Computed values

## AlB4P3As2 [R3m]
r2SCAN meta-GGA results
electron effective mass: 0.32 m_e

## CsHgGaF<sub>6</sub> [#149], strained +3% in shear between [11-20] and [1-100]
r2SCAN meta-GGA results
electron effective mass: 0.79 m_e

## VGeO<sub>4</sub> [#59]
HSE06 hybrid DFT results
remark: doubtful
electron effective mass: 3.07 m_e

## BaHSeI [#186], with the lattice vectors of BaHSI
DFT (PBEsol) results
electron effective mass: 0.73 m_e

## Au<sub>2</sub>HgSiS<sub>2</sub>Se<sub>2</sub> [#42]
TASK results
electron effective mass: 0.09 m_e

## ordered Mg<sub>0.125</sub>Cd<sub>0.5</sub>Zn<sub>0.375</sub>S [#156], [0001] axis strained uniaxially by -1.6%
GAM results
electron effective mass: 0.21 m_e

## YGa<sub>3</sub>Al<sub>2</sub>N<sub>6</sub> [#21]
TASK results
electron effective mass: 0.28 m_e

## ordered Sc<sub>0.6</sub>Ga<sub>0.4</sub>N [#119], under biaxial strain of -2.4% in the (001) plane
SCAN+rVV10 results
electron effective mass: 0.89 m_e

## Cd2Zr3O8 [C2/m]
r2SCAN meta-GGA results
electron effective mass: 0.49 m_e

## C4H7N3Te2 [P21/c]
r2SCAN+D3(BJ) results
remark: doubtful: the cells may differ in a second way, such as a distortion that only some of them made, so their differences needn't come from the stated change
electron effective mass: 0.37 m_e

## Lu<sub>2</sub>HfN<sub>2</sub>S<sub>2</sub> [#139]
r2SCAN meta-GGA results
electron effective mass: 0.26 m_e

## ordered GaSe<sub>0.5</sub>S<sub>0.5</sub> [#160], under biaxial strain of -1% in the (0001) plane
rev-vdW-DF2 results
remark: doubtful
electron effective mass: 0.15 m_e

## C4H7BrINTe2 [Cc]
HSE06 hybrid DFT results
remark: doubtful
electron effective mass: 3.91 m_e

## monoclinic AgCNS, uniaxial [100] strain of +3%, laterally clamped
r2SCAN meta-GGA results
electron effective mass: 0.95 m_e

## SnZnSeTe [#186]
DFT-LDA results
electron effective mass: 0.08 m_e

## HfRe<sub>2</sub>S<sub>3</sub>Se<sub>2</sub>Te [#8], under biaxial strain of -0.8% in the (001) plane
r2SCAN+rVV10 results
electron effective mass: 1.22 m_e

## Mg3TeSe2 [Immm]
WC results
remark: doubtful
electron effective mass: 0.25 m_e

## zirconium disulfide [#186], under biaxial strain of +1% in the (0001) plane
rev-vdW-DF2 results
electron effective mass: 0.69 m_e

## Rb2SCl4 [I4/mmm]
AM05 results
electron effective mass: 1.23 m_e

## C<sub>2</sub>As<sub>2</sub>F<sub>12</sub>N<sub>2</sub>Te<sub>4</sub> [#14], P = 0.5 GPa
rVV10 results
electron effective mass: 1.65 m_e

## ordered Ga<sub>0.625</sub>Al<sub>0.375</sub>Se<sub>0.875</sub>S<sub>0.125</sub> [#156]
DFT-LDA results
electron effective mass: 0.22 m_e

## C<sub>14</sub>H<sub>10</sub>N<sub>4</sub>O<sub>4</sub> [#2], [100] axis strained uniaxially by -0.8%
r2SCAN meta-GGA results
electron effective mass: 3.66 m_e

## SiO2 [P6322], -3% uniaxial strain along [1-100]
TM results
remark: doubtful: the cells may differ in a second way, such as a distortion that only some of them made, so their differences needn't come from the stated change
electron effective mass: 0.57 m_e
observed: SiO2 (amorphous): electron mass = 0.5 m_e (film, tunnelling effective mass, thermally grown thin oxide, Fowler-Nordheim tunnelling)

## C<sub>5</sub>FeSe<sub>5</sub> [#15]
HSE06 hybrid DFT results
electron effective mass: 2.67 m_e

## GaBN<sub>2</sub> [#187], P = 1 GPa
HSE06+D3 results
electron effective mass: 0.68 m_e

## MgSn2Br6 [C2/m]
M06-SX results
electron effective mass: 0.45 m_e

## C2N2Te3 [Pnma]
DFT (PBEsol) results
electron effective mass: 0.60 m_e

## wurtz-stannite MgCu<sub>2</sub>SiSe<sub>4</sub>, [010] axis strained uniaxially by -0.5%
DFT (PBEsol) results
electron effective mass: 0.12 m_e

## KAgGaBO4 [I-4]
DFT (PBEsol) results
electron effective mass: 0.35 m_e

## CsRbPtH<sub>4</sub> [#119]
r2SCAN meta-GGA results
electron effective mass: 0.62 m_e

## InSiTe3, sheet
HSEsol results
electron effective mass: 0.33 m_e

## CuSc<sub>4</sub>AlTe<sub>8</sub> [#111]
DFT (PBEsol) results
electron effective mass: 0.52 m_e